Computed values

Crystal, System, Functional, "dTS(Al-I), breaking bond [Å]", Magnitude of the imaginary frequency at the transition state in the rigid-slab approximation [cm-1], "q_ads(TS), net Bader charge [e]", ΔZPE‡ (forward) [eV]
reaction Al(iPr-amd)I* → Al(iPr-amd)* + I* on Al/Ni-terminated NiAl(110), "iPr-amd: N,N'-diisopropylacetamidinate", rev-vdW-DF2, 4.06, 16, 0.41, -0.01
decomposition of adsorbed Al(N(CH3)2)I2 to adsorbed Al(N(CH3)2)I and an adsorbed iodine atom on the aluminum-terminated (110) surface of γ-TiAl, -, rev-vdW-DF2, 3.19, 17, -1.27, -0.01
the reaction AlCl2I* → AlCl2* + I* on Al-terminated Al3Ta(110), -, rev-vdW-DF2, 4.90, 18, -1.09, -0.01
the reaction AlClI2* → AlClI* + I* on Al/Co-terminated CoAl(110), -, rev-vdW-DF2, 3.55, 17, 0.03, -0.01
the reaction AlBrI2* → AlBrI* + I* on Al-terminated Al3Ti(110), -, rev-vdW-DF2, 3.01, 15, -1.25, -0.01